La2ScAlO6 (lanthanum scandium aluminum oxide) [C2/m] by SevenNet-l3i5 (machine-learned potential) -> E_f -3.40 eV per atom
Cu9Ni2Au [P4/mmm] by MACE-MPA-0 (machine-learned potential) -> E_f 0.00 eV per atom
CdZnHgMgS4 [Cm] by HSE06 hybrid DFT -> E_f -0.85 eV per atom
Cu3LaAs2 [P-3m1] by DFT-LDA -> E_f -0.53 eV per atom
Hf4Se5S3 [Pm], Pm order with 54% unlike pairs by PET-OMAD-S+D3(BJ) (machine-learned potential) -> E_f -1.45 eV per atom
MgTi2C (magnesium titanium carbide) [R3m] by DFT (PBEsol) -> E_f -0.51 eV per atom
intermetallic Sr2Au6Sn [C2/m] by PET-OMat-S (machine-learned potential) -> E_f -0.56 eV per atom
NbMo3CN3 [Amm2] by DFT-LDA (remark: doubtful: it includes the strain energy of another functional's geometry) -> E_f -0.61 eV per atom